Computed values

According to DD-PBE0 on HSE06 geometries, Au on Hf's site in monoclinic HfO2 in P21/c (charge 0, spin 1/2, about C1 symmetry, nucleus: Hf with 7 O at 2.04 to 2.26 Å, 2.1 Å from the atom with the most spin) (remark: this charge is never the stable one; the isotropic part lacks core polarization) has an isotropic ¹⁷⁷Hf hyperfine coupling a of -19.1 MHz and an axial ¹⁷⁷Hf hyperfine coupling b (A∥ = a + 2b) of -0.85 MHz. At the HSE06 level, P incorporated on the Si sublattice in hafnon (hafnium silicate) (charge -2, spin 1/2, about C1 symmetry, nucleus: Hf with 8 O at 2.03 to 2.29 Å, 3.47 Å from the atom with the most spin) (remark: this charge is never the stable one; the isotropic part lacks core polarization) shows an isotropic ¹⁷⁷Hf hyperfine coupling a of -4.65 MHz and an axial ¹⁷⁷Hf hyperfine coupling b (A∥ = a + 2b) of -0.21 MHz. According to r2SCAN on HSE06 geometries, Fe on Hf's site in HfZrO4 in Pc (polar orthorhombic phase, Hf and Zr in alternate (001) planes, charge -1, spin 5/2, about C1 symmetry, nucleus: Hf with 7 O at 2.03 to 2.30 Å, 3.71 Å from the atom with the most spin) (remark: hardly checked against measurements for such a metal; the isotropic part lacks core polarization) has an isotropic ¹⁷⁷Hf hyperfine coupling a of 1.55 MHz and an axial ¹⁷⁷Hf hyperfine coupling b (A∥ = a + 2b) of 0.23 MHz.